First-principles data

Q: What does r2SCAN+SOC give for barium-site cesium (Cs_Ba) in Ba2LaPd4Sn3 (space group C222, #21) (1 in 6)?
A: The density of states within about 0.4 eV of the Fermi energy is 0.575 states/eV per atom.

Task: estimate the GGA-PBEsol result for a neutral nitrogen vacancy (V_N) (next to 6 Hf) in Hf4NbC2N3 (space group C2/m, #12) (30-atom cell).
Answer: density of states within about 0.4 eV of the Fermi energy 0.290 states/eV per atom

Q: What does r2SCAN meta-GGA give for a substitutional zirconium atom (Zr_Ti) (14-fold site) in Ti (space group P6/mmm, #191) (1 in 36)?
A: The density of states within about 0.4 eV of the Fermi energy is 1.041 states/eV per atom.

Q: What does r2SCAN meta-GGA give for a neutral titanium vacancy (V_Ti) in LiTl2TiCl6 (space group R-3, #148) (40-atom cell)?
A: The density of states within about 0.4 eV of the Fermi energy is 0.002 states/eV per atom, the total magnetization of the cell is 0.000 Bohr magnetons and the maximum atom-resolved spin moment is 0.000 Bohr magnetons.

Task: estimate the r2SCAN meta-GGA result for MgIrGe (space group P-62m, #189).
Answer: density of states within about 0.4 eV of the Fermi energy 0.308 states/eV per atom

Task: estimate the r2SCAN-L result for Si substituting for C in Zr3V3C (space group Fd-3m) (1 in 4).
Answer: density of states within about 0.4 eV of the Fermi energy 1.303 states/eV per atom

Q: What does MN15-L give for MgZrPd (space group P31m, #157)?
A: The density of states within about 0.4 eV of the Fermi energy is 0.902 states/eV per atom.

Q: What does GGA-PBEsol give for a neutral tantalum vacancy (V_Ta) (site 3 of 7) in Ta13Cr3 (space group Amm2, #38) (32-atom cell)?
A: The density of states within about 0.4 eV of the Fermi energy is 1.157 states/eV per atom.

Q: What does HSE06 hybrid DFT give for cobalt-site rhodium (Rh_Co) (8-fold site) in Co3Cu2Al8 (space group Cmmm, #65) (1 in 6)?
A: The density of states within about 0.4 eV of the Fermi energy is 0.241 states/eV per atom.

Q: What does HSE06 hybrid DFT give for AuCu2Mg (space group F222, #22)?
A: The density of states within about 0.4 eV of the Fermi energy is 0.245 states/eV per atom.

Q: What does mBEEF give for indium-site aluminum (Al_In) (site 1 of 3) in Pt3In2 (space group P63/mmc, #194) (1 in 16) (remark: doubtful)?
A: The density of states within about 0.4 eV of the Fermi energy is 0.211 states/eV per atom.

Q: What does DFT-LDA give for WHfTiS6 (space group P312, #149)?
A: The density of states within about 0.4 eV of the Fermi energy is 0.561 states/eV per atom and the maximum atom-resolved spin moment is 0.000 Bohr magnetons.

Q: What does GGA-PBEsol give for magnesium-site lead (Pb_Mg) (site 2 of 3) in CaMg5Pt6 (space group Cmmm, #65) (1 in 15)?
A: The density of states within about 0.4 eV of the Fermi energy is 0.247 states/eV per atom.

Task: estimate the r2SCAN+rVV10 result for a neutral tellurium vacancy (V_Te) in Pt2Se3Te (space group P2/m, #10) (24-atom cell).
Answer: density of states within about 0.4 eV of the Fermi energy 0.303 states/eV per atom

Q: What does r2SCAN meta-GGA give for tin-site indium (In_Sn) in Sc3Ir2NiSn3 (space group P-62m, #189) (11.1% In)?
A: The density of states within about 0.4 eV of the Fermi energy is 0.356 states/eV per atom.

Q: What does WC give for Sn substituting for In (next to 4 In and 8 Ti) in Ti5In3 (space group Cmmm) (1 in 12)?
A: The density of states within about 0.4 eV of the Fermi energy is 1.250 states/eV per atom.

Q: What does PBEsol+SOC give for Cs substituting for Ba in BaPt4In (space group F-43m) (1 in 4)?
A: The density of states within about 0.4 eV of the Fermi energy is 0.538 states/eV per atom.

Task: estimate the r2SCAN+SOC result for gallium-site lead (Pb_Ga) in Cu7GaSi2 (space group I4/mmm, #139) (1 in 5).
Answer: density of states within about 0.4 eV of the Fermi energy 0.291 states/eV per atom

Task: estimate the r2SCAN meta-GGA result for Fe7PtNi6 (space group P4/mmm, #123).
Answer: density of states within about 0.4 eV of the Fermi energy 0.624 states/eV per atom, spin polarisation in the vicinity of the Fermi level -55.02 % and maximum atom-resolved spin moment 2.939 Bohr magnetons

Task: estimate the GGA-PBEsol result for palladium-site cobalt (Co_Pd) (site 3 of 4) in Ca2ZrPd9 (space group P4/mmm, #123) (1 in 18).
Answer: density of states within about 0.4 eV of the Fermi energy 0.675 states/eV per atom, spin polarisation in the vicinity of the Fermi level -23.55 %, total magnetization of the cell 2.815 Bohr magnetons and maximum atom-resolved spin moment 1.943 Bohr magnetons

Task: estimate the HISS result for selenium-site phosphorus (P_Se) (site 1 of 3) in HfZrSe3Te (space group P-3m1, #164) (1 in 18).
Answer: density of states within about 0.4 eV of the Fermi energy 0.122 states/eV per atom

Q: What does HSE06 hybrid DFT give for silicon-site gallium (Ga_Si) in CaMnRuSi2 (space group I-4m2, #119) (1 in 10)?
A: The density of states within about 0.4 eV of the Fermi energy is 0.348 states/eV per atom, the spin polarisation in the vicinity of the Fermi level is -15.46 %, the total magnetization of the cell is 15.43 Bohr magnetons and the maximum atom-resolved spin moment is 3.800 Bohr magnetons.

Task: estimate the r2SCAN+SOC result for Fe substituting for Ru in RuB (space group Immm) (25% Fe).
Answer: density of states within about 0.4 eV of the Fermi energy 0.376 states/eV per atom

Q: What does optB86b-vdW give for TaSnSe2 (space group P63/mmc, #194) (remark: doubtful)?
A: The density of states within about 0.4 eV of the Fermi energy is 0.414 states/eV per atom.